Simulation summary

α-In2Se3-type monolayer of Al2Se3 in its polar form, fourfold-coordinated metal beneath, sixfold above, external out-of-plane field D/ε0, positive upward, fixed geometry
functional: r2SCAN+rVV10
remark: not checked against measurements
out-of-plane electronic polarizability per area over ε0 (slope of the potential step against the field): 7.83 Å